DFT results

We ran r2SCAN on Cd3Sn3Se5Te in C2/m and found that its avg. NN distance at the Cd site (6 neighbors) is 2.958 angstrom.